Calculated properties

In2GeSiO7 (Cm, #8) | PBE (remark: doubtful) | m_h* (harmonic average over directions) 2.721 mₑ
YAl4BN6 (P3m1, #156), under an applied pressure of 12 GPa | PBE | m_h* (harmonic average over directions) 1.019 mₑ
ordered Ge1.5Si1.5N4 (Pm, #6), under uniaxial strain of -2.25% in the [010] direction | GLLB-SC (remark: doubtful) | m_h* (harmonic average over directions) 7.075 mₑ
ordered Ba0.5Sr0.5HfO3 (P4/mmm, #123) | PBE (remark: doubtful) | m_h* (harmonic average over directions) 1.176 mₑ